Calculated properties

electron attachment to an isolated SeCl(NiPr2) molecule with dissociation into neutral SeCl and the NiPr2⁻ anion
functional: B2GP-PLYP-D3(BJ)//ωB97X-D3(BJ)
remark: not checked against measurements
thermochemical onset at 0 K: 1.64 eV

gas-phase dissociative ionization e⁻ + ZrCp(NH2)2 → ZrCp(NH2)⁺ + NH2 + 2 e⁻
functional: CCSD(T)//ωB97X-D3(BJ)
remark: not checked against measurements
thermochemical onset at 0 K: 10.19 eV

gas-phase ion-pair formation e⁻ + IrCp(vtms) → IrCp⁻ + SiMe3(vinyl)⁺ + e⁻, vtms: vinyltrimethylsilane
functional: ωB97M-V//ωB97X-D3(BJ)
remark: not checked against measurements
thermochemical onset at 0 K: 11.39 eV

gas-phase ion-pair formation e⁻ + SiF3(NMe2) → SiF3⁻ + NMe2⁺ (rearranged) + e⁻
functional: r²SCAN-D4//ωB97X-D3(BJ)
remark: not checked against measurements
thermochemical onset at 0 K: 8.00 eV